Computed values

According to ωB97X-D3(BJ), the transition state for the gas-phase protolysis reaction SiCl(CH3)3 + HCl → SiCl2(CH3)2 + CH4 (singlet PES) has a length of the forming H–C bond of 1.24 Å and a H–C Mayer bond order (forming bond) of 0.52. According to ωB97X-D3(BJ), the product complex of the gas-phase silylation Rh(EtCp)(CO)2 + SiH4 → Rh(SiH3)(CO)2 + EtCpH (singlet; EtCpH: 1-ethylcyclopentadiene) has a separation of the hydrogen and carbon atoms between which the reaction forms a bond of 1.10 Å and a hydrogen-carbon bond order from Mayer analysis for the bond that the reaction forms of 0.95. According to ωB97X-D3(BJ), the gas-phase reaction Hf(CH3O)3Cp + SiH3OH → Hf(OSiH3)(CH3O)3 + CpH (second reactant: a molecular model of a lone silanol, in its smallest model; surface modeled: silica) has a d(H–C) of the new bond in the second product of 1.11 Å and a Mayer bond order between the newly bonded H and C atoms in the second product of 0.92. At the ωB97X-D3(BJ) level, the reactant complex for Al(CH3)3 + Si(NH2)4 → Al(NHSi(NH2)3)(CH3)2 + CH4 in the gas phase (singlet; second reactant: a molecular model of an amino group; surface modeled: silicon nitride) shows a separation of the hydrogen and carbon atoms between which the reaction forms a bond of 3.02 Å and a hydrogen-carbon bond order from Mayer analysis for the bond that the reaction forms of 0.00. At the ωB97X-D3(BJ) level, the transition state of the gas-phase addition WO2Cl2 + HCHO → W(HCOO)(OH)Cl2 (singlet path, step 1 of 2) shows a hydrogen–carbon distance for the bond that the reaction cleaves of 1.10 Å, a Mayer bond order (MBO) of the H–C bond cleaved during the reaction of 0.93, a separation of the hydrogen and oxygen atoms between which the reaction forms a bond of 2.31 Å, a hydrogen-oxygen bond order from Mayer analysis for the bond that the reaction forms of 0.00, a separation of the carbon and oxygen atoms between which the reaction forms a bond of 3.12 Å and a carbon-oxygen bond order from Mayer analysis for the bond that the reaction forms of 0.00. According to ωB97X-D3(BJ), the gas-phase transition state [Al(CH3)3···SiF(OH)(OSiH3)2]‡ leading to Al(OSiF(OSiH3)2)(CH3)2 + CH4 (singlet path; second reactant: a molecular model of a silanol beside a fluoride; surface modeled: silica) has a length of the forming H–C bond of 1.55 Å and a H–C Mayer bond order (forming bond) of 0.35. At the ωB97X-D3(BJ) level, the gas-phase reaction Ru(C2H5)Cp(CO)2 + C6H5OH → Ru(OC6H5)(C2H5)(CO)2 + CpH (second reactant: a molecular model of a phenolic hydroxyl; surface modeled: an oxidised carbon mask, or a resist) shows a d(H–C) of the new bond in the second product of 1.11 Å and a Mayer bond order between the newly bonded H and C atoms in the second product of 0.92. According to ωB97X-D3(BJ), the transition state of the gas-phase protolysis Ir(MeCp)(chd) + CH3OH → Ir(CH3O)(chd) + MeCpH (singlet path; MeCpH: 1-methylcyclopentadiene, chd: 1,3-cyclohexadiene) has a length of the forming H–C bond of 1.39 Å and a H–C Mayer bond order (forming bond) of 0.50. At the ωB97X-D3(BJ) level, the transition state of the gas-phase protolysis Ir(MeCp)(chd) + HI → Ir(chd)I + MeCpH (singlet path; MeCpH: 1-methylcyclopentadiene, chd: 1,3-cyclohexadiene) shows a length of the forming H–C bond of 1.16 Å and a H–C Mayer bond order (forming bond) of 0.76. According to ωB97X-D3(BJ), the reactant complex of the gas-phase reaction Ru(EtCp)2 + Si(OH)(NH2)3 → Ru(OSi(NH2)3)(EtCp) + EtCpH (singlet; second reactant: a molecular model of a silanol on nitride; surface modeled: silicon nitride; EtCpH: 1-ethylcyclopentadiene) has a separation of the hydrogen and carbon atoms between which the reaction forms a bond of 2.57 Å and a hydrogen-carbon bond order from Mayer analysis for the bond that the reaction forms of 0.02. According to ωB97X-D3(BJ), the gas-phase reaction Ru(EtCp)2 + Si(NH2)4 → Ru(NHSi(NH2)3)(EtCp) + EtCpH (second reactant: a molecular model of an amino group; surface modeled: silicon nitride; EtCpH: 1-ethylcyclopentadiene) has a d(H–C) of the new bond in the second product of 1.11 Å and a Mayer bond order between the newly bonded H and C atoms in the second product of 0.92. At the ωB97X-D3(BJ) level, the reactant complex of the gas-phase reaction HfCp2Cl2 + Si(OH)(CH3)(OSiH3)2 → Hf(OSi(CH3)(OSiH3)2)CpCl2 + CpH (singlet; second reactant: a molecular model of a silanol beside a methyl; surface modeled: a low-k organosilicate) shows a separation of the hydrogen and carbon atoms between which the reaction forms a bond of 3.11 Å and a hydrogen-carbon bond order from Mayer analysis for the bond that the reaction forms of 0.00. According to ωB97X-D3(BJ), the transition state of the gas-phase reaction Hf(CH3)2Cp2 + Si(OH)(OSiH3)3 → Hf(OSi(OSiH3)3)(CH3)2Cp + CpH (singlet path; second reactant: a molecular model of a lone silanol; surface modeled: silica) has a length of the forming H–C bond of 1.39 Å and a H–C Mayer bond order (forming bond) of 0.51. At the ωB97X-D3(BJ) level, the transition state of the gas-phase protolysis MoH2Cp2 + HI → MoH2CpI + CpH (singlet PES) shows a length of the forming H–C bond of 1.14 Å and a H–C Mayer bond order (forming bond) of 0.81. At the ωB97X-D3(BJ) level, the reactant complex of the gas-phase protolysis WH2Cp2 + CH3OH → WH2(CH3O)Cp + CpH (singlet) shows a separation of the hydrogen and carbon atoms between which the reaction forms a bond of 2.64 Å and a hydrogen-carbon bond order from Mayer analysis for the bond that the reaction forms of 0.00. According to ωB97X-D3(BJ), the transition state for the gas-phase protolysis reaction Zn(C2H5)2 + HCl → Zn(C2H5)Cl + C2H6 (singlet PES) has a length of the forming H–C bond of 1.56 Å and a H–C Mayer bond order (forming bond) of 0.23. According to ωB97X-D3(BJ), the transition state of the gas-phase protolysis Ru(EtCp)(dmpd) + HI → Ru(EtCp)I + Hdmpd (singlet path, step 2 of 2; Hdmpd: 2,4-dimethyl-1,3-pentadiene, dmpd: 2,4-dimethylpentadienyl) has a separation of the hydrogen and carbon atoms between which the reaction forms a bond of 1.12 Å and a hydrogen-carbon bond order from Mayer analysis for the bond that the reaction forms of 0.84. According to ωB97X-D3(BJ), the transition state of the gas-phase reaction Al(CH3)3 + cyclo[NHSiH2NHSiH2] → Al(cyclo[NSiH2NHSiH2])(CH3)2 + CH4 (singlet path; second reactant: a molecular model of a silazane ring of two Si; surface modeled: silicon nitride) has a length of the forming H–C bond of 1.48 Å and a H–C Mayer bond order (forming bond) of 0.42. According to ωB97X-D3(BJ), the transition state of the gas-phase silylation RhCp(CO)2 + SiH4 → Rh(SiH3)(CO)2 + CpH (singlet channel, step 1 out of 2) has a separation of the hydrogen and carbon atoms between which the reaction forms a bond of 2.67 Å and a hydrogen-carbon bond order from Mayer analysis for the bond that the reaction forms of 0.00. At the ωB97X-D3(BJ) level, the transition state of the gas-phase reaction MoH2Cp2 + Si(OH)(NH2)3 → MoH2(OSi(NH2)3)Cp + CpH (singlet path; second reactant: a molecular model of a silanol on nitride; surface modeled: silicon nitride) shows a length of the forming H–C bond of 1.33 Å and a H–C Mayer bond order (forming bond) of 0.55. At the ωB97X-D3(BJ) level, the transition state of the gas-phase silylation Ru(CH3)Cp(CO)2 + SiH4 → Ru(SiH3)(CH3)(CO)2 + CpH (singlet PES) shows a length of the forming H–C bond of 1.68 Å and a H–C Mayer bond order (forming bond) of 0.30. At the ωB97X-D3(BJ) level, the transition state of the gas-phase reaction Al(CH3CH(CH3)O)(CH3)2 + SiF(OH)(OSiH3)2 → Al(OSiF(OSiH3)2)(CH3CH(CH3)O)(CH3) + CH4 (singlet path; second reactant: a molecular model of a silanol beside a fluoride; surface modeled: silica) shows a length of the forming H–C bond of 1.52 Å and a H–C Mayer bond order (forming bond) of 0.36. According to ωB97X-D3(BJ), the reactant complex of the gas-phase reaction Al(CH3CH(CH3)O)(CH3)2 + B(OH)(OSiH3)2 → Al(OB(OSiH3)2)(CH3CH(CH3)O)(CH3) + CH4 (singlet; second reactant: a molecular model of boron's hydroxyl; surface modeled: silica) has a separation of the hydrogen and carbon atoms between which the reaction forms a bond of 3.27 Å and a hydrogen-carbon bond order from Mayer analysis for the bond that the reaction forms of 0.00. At the ωB97X-D3(BJ) level, an intermediate of the gas-phase silylation Pt(CH3)2(cod) + SiH4 → Pt(SiH3)(CH3)(cod) + CH4 (singlet, whose only reacting bonds are the old Pt-C and the new Pt-Si; cod: 1,5-cyclooctadiene) shows a separation of the hydrogen and carbon atoms between which the reaction forms a bond of 2.46 Å and a hydrogen-carbon bond order from Mayer analysis for the bond that the reaction forms of 0.03.